First-principles data

crystal	case	theory	remark	initial-state Zn 1s binding energy relative to the average for zinc in the defect-free film [eV]	initial-state Zn 1s core-level shift (CLS) from the same atom's binding energy in the pristine structure [eV]
a-InGaZnO4 model prepared by cooling at 270 K/ps	Zn atom (bonded to 4 O; 3.11 Å from the defect) at interstitial H (charge -1; as H on metal; nearest metals Ga at 1.6 Å, Zn at 3.0 Å, In at 3.0 Å, Zn at 3.1 Å and Ga at 3.2 Å)	r2SCAN	not checked against measurements; a learned potential made the glass; usually not the lowest form at this charge; includes a lasting rearrangement of the glass; without the cell's charged background, about 0.2 eV higher per unit of positive charge; with the core hole its sign may differ	0.06	-0.08